r²SCAN+D3(BJ) gives Ta6TeS3 (space group Amm2) (remark: doubtful) an energy of mixing from Ta3Te2 and Ta3S2 in the I4/mmm structure of 0.795 meV/atom.